- breaking of the Si–C bond in SiF3-CH2Si(OH)3 (model cluster for SiC or SiCO) by aqueous HF, 3 extra explicit H2O, [etchant] = 1 M, associative pathway: PBE0-D3(BJ)/SMD//B3LYP-D4 (remark: this method missed its lab check) reactant-complex free energy at 25 °C, referenced to the free reactants 16.6 kJ mol⁻¹, free energy of TS1 (Si–F formation with H transfer) relative to the isolated reactants at 25 °C 32.9 kJ mol⁻¹, free energy ΔG of the reaction intermediate referenced to infinitely separated reactants (adduct, 25 °C) 13.5 kJ mol⁻¹, free-energy barrier height of TS2 vs. free reactants (Si–O made, Si–C broken, H transferred), 25 °C 131.5 kJ mol⁻¹, ΔG(separated reactants → product complex) at 25 °C -70.8 kJ mol⁻¹
- molybdenite (molybdenum(IV) sulfide) (space group P6_3/mmc), Ge(S): hybrid DFT (HSE06) E_CBM - E(-1/-2) 0.35 eV
- monoclinic zirconium oxide, Pt(Zr), net magnetization 1 μB (q = -1), 0 μB (q = -2), metastable geometry for q = -1: DD-r²SCAN (remark: one charge is never the lowest (negative U); the host also self-traps holes; such values missed their lab check) emission FWHM at 0 K for hole capture in charge state -2 0.48 eV
- m-hafnium dioxide, N(O)-Y(Hf) associate, charge +3, spin 1/2, on the O site with 3 Hf at a mean 2.08 Å, about C1 symmetry, nucleus: N with 2 O at 1.34 to 1.36 Å, 2 Hf at 2.47 to 2.58 Å and 1 Y at 2.95 Å, part of the defect and with the most spin: PBEsol on HSE06 geometries isotropic part of the nitrogen-14 hyperfine tensor 24.6 MHz, axial part b of the ¹⁴N hyperfine interaction (A∥ = a_iso + 2b) 36.1 MHz, quadrupolar coupling constant CQ for nitrogen-14 4.84 MHz, atomic spin population (Voronoi partitioning) 0.594 electrons
- amorphous In-Ga-O with In:Ga = 2:1, O atom (bonded to 2 In and 1 Ga; 3.83 Å from the defect) at an O vacancy holding one H (charge -1; as H on metal; the missing O was bonded to 1 In and 2 Ga; nearest metals Ga at 1.8 Å, Ga at 2.0 Å, In at 2.4 Å, Ga at 2.8 Å and In at 3.1 Å): DFT (r2SCAN) (remark: such values missed their lab check; a learned potential made the glass; it may ionize in a larger cell; metals trap two of the electrons, and in HSE06 such forms are almost never as stable as charge +1) ¹⁷O quadrupolar coupling constant C_Q 5.99 MHz, η (EFG) 0.28
- F-43m InSb host with germanium incorporated at 1.56% of the antimony lattice positions (2.3×10²⁰ cm⁻³), neutral dopants in a periodic supercell, lattice constants fixed at the undoped r2SCAN+rVV10 values, without SOC: LAK on r²SCAN geometries (remark: not checked against measurements) height of the valence-band maximum (VBM) above the Fermi energy 0.125 eV, distance of the Fermi level below the bottom of the conduction band 0.453 eV
- hydroxylated α-cristobalite SiO2(101) (single silanols, 4.9 OH/nm²), surface O atom (bonded to H and Si, and to Ga of the adsorbate; donating an H bond to O; 0.1 Å below the adsorbate-free surface's top heavy atom) beside the adsorbed product of the step O-GaEt2* + NH3 → O-GaEt(NH2)* + C2H6 (earlier: GaEt3 binds at O-H and loses Et as C2H6), coverage 0.61 × 10¹⁴ cm⁻²: r²SCAN ΔSCF on r²SCAN+rVV10 geometries (remark: its lab check passed, but had no case like this; the product may have lower forms) O 1s binding energy (referenced to the vacuum level of the adsorbate-free surface, calibrated to one measured line) 539.31 eV, O 1s binding energy shift relative to the substrate peak 1.34 eV, ΔBE_initial(O 1s) vs. substrate peak 1.27 eV, O 1s core-level shift from the substrate line (final-state part only) 0.07 eV
- AlTi2N (space group P6_3/mmc), Pd(Al): optB86b-vdW on r²SCAN geometries (remark: not checked against measurements) defect formation energy of dissolved Pd, chemical potentials fixed by bulk Pd and bulk Al 0.03 eV